DFT results

transition-state theory on rev-vdW-DF2//r2SCAN+rVV10 (no better than guessing on published processes) gives the initial uptake of MoOCl4 with no inhibitor on H(1 ML, fcc hollows)/Ru(0001) vs. amorphous SiO₂ with 4.1 OH nm⁻² (gas-phase precursor at a pressure of 10 Pa) (remark: this method missed its lab check on sticking probabilities; first steps on ideal surfaces, not a film's selectivity; one patch of a glass that a learned potential made; the limits are for a further step that takes 1 s or no time; the slab has a lower form; this approach missed its lab check on selectivity; uptake on H-covered Ru may be too low) a lower limit of log10 of the uptake rate on hydrogen-covered ruthenium over that on SiO₂ at 250 °C of -13.1, a lower limit of log10 of the uptake rate on hydrogen-covered ruthenium over that on SiO₂ at 400 °C of -12.6, a lower limit of log10 of the uptake rate on hydrogen-covered ruthenium over that on SiO₂ at 550 °C of -12.3, an upper limit of the log₁₀ uptake-rate ratio, H-covered Ru to SiO₂, at 250 °C of -1.9, an upper limit of the log₁₀ uptake-rate ratio, H-covered Ru to SiO₂, at 400 °C of -1.2 and an upper limit of the log₁₀ uptake-rate ratio, H-covered Ru to SiO₂, at 550 °C of -0.7.